First-principles data

At the DFT (r2SCAN) level, Ba2CaO2Br2 (I4/mmm) shows a volumetric mass density of 4.96 g/cc, a formation energy with respect to competing phases of 51 meV/atom and a cohesive energy of the solid of 4.89 eV per atom.
According to DFT (r2SCAN), ErCuW2O8 (P2/c) has a volumetric mass density of 8.38 g/cc and a formation energy with respect to competing phases of 13 meV/atom.
According to DFT (r2SCAN), Ca3NTe (Pm-3m) has a volumetric mass density of 3.83 g/cc, a formation energy with respect to competing phases of 116 meV/atom, a cohesive energy of the solid of 3.87 eV per atom and a density of states at the Fermi level of 0.31 per eV per atom.
According to r²SCAN+rVV10, RuSbS (Pbca) has a volumetric mass density of 7.79 g/cc, a formation energy with respect to competing phases of 9 meV/atom and a cohesive energy of the solid of 4.73 eV per atom. In experiments on RuSbS (arsenopyrite type, P21/c), the density is 7.76 g/cm³ (298 K, X-ray density).
At the DFT (r2SCAN) level, Ba2CdSeO6 (Fm-3m) shows a volumetric mass density of 6.84 g/cc, a formation energy with respect to competing phases of 37 meV/atom and a cohesive energy of the solid of 4.38 eV per atom.
According to DFT (r2SCAN), Mg4Si7O18 (Cccm) has a volumetric mass density of 2.52 g/cc, a formation energy with respect to competing phases of 78 meV/atom and a cohesive energy of the solid of 6.10 eV per atom.
At the DFT (r2SCAN) level, BaSrRu2Rh2As4 (P-4m2) shows a volumetric mass density of 7.45 g/cc, a formation energy with respect to competing phases of 0 meV/atom, a cohesive energy of the solid of 4.76 eV per atom and a density of states at the Fermi level of 0.38 per eV per atom.
At the r²SCAN+rVV10 level, Cs2MgS3 (Cc) shows a volumetric mass density of 3.29 g/cc, a formation energy with respect to competing phases of 74 meV/atom and a cohesive energy of the solid of 3.38 eV per atom.
At the DFT (r2SCAN) level, NiCrO2 (P21/m) shows a volumetric mass density of 5.50 g/cc, a formation energy with respect to competing phases of 106 meV/atom and a cohesive energy of the solid of 5.16 eV per atom.
According to DFT (r2SCAN), Hf4Hg3PbN2 (P-3m1) has a volumetric mass density of 14.26 g/cc, a cohesive energy of the solid of 4.72 eV per atom and a density of states at the Fermi level of 0.424 per eV per atom.
At the DFT (r2SCAN) level, Hf3Ga2B4 (P-6m2) shows a volumetric mass density of 10.06 g/cc, a formation energy with respect to competing phases of 106 meV/atom, a cohesive energy of the solid of 6.28 eV per atom and a density of states at the Fermi level of 0.34 per eV per atom.
According to DFT (r2SCAN), YNiRh2B (P4/mmm) has a volumetric mass density of 8.70 g/cc, a formation energy with respect to competing phases of -23 meV/atom and a density of states at the Fermi level of 0.05 per eV per atom.
At the r²SCAN+rVV10 level, Ru4Zn2SnGe (P4/mmm) shows a volumetric mass density of 10.77 g/cc, a formation energy with respect to competing phases of 56 meV/atom, a cohesive energy of the solid of 4.83 eV per atom and a density of states at the Fermi level of 0.79 per eV per atom.
At the r²SCAN+rVV10 level, 6H-CsCdCl3 shows a volumetric mass density of 4.04 g/cc, a formation energy with respect to competing phases of -13 meV/atom and a cohesive energy of the solid of 3.07 eV per atom. Measurements on CsCdCl3 (P63/mmc) find a density of 3.96 g/cm³ (single crystal, measured density).
At the DFT (r2SCAN) level, Co5Au2Ga2 (I4/mmm) shows a volumetric mass density of 11.66 g/cc, a formation energy with respect to competing phases of 93 meV/atom, a cohesive energy of the solid of 4.02 eV per atom and a density of states at the Fermi level of 0.46 per eV per atom.
At the DFT (r2SCAN) level, CsCu6O8 (Pmmm) shows a volumetric mass density of 4.79 g/cc, a formation energy with respect to competing phases of 26 meV/atom, a cohesive energy of the solid of 3.91 eV per atom and a density of states at the Fermi level of 0.22 per eV per atom.